* PbSiO₄ (space group P2/c): DFT (PBEsol) energy of formation -1.77 eV/atom
* Zn5S2SeTe2 (space group R3m), +1.5% uniaxial strain along [1-100], other dimensions held: r2SCAN meta-GGA (remark: without LO-TO splitting) top optical phonon 323 cm-1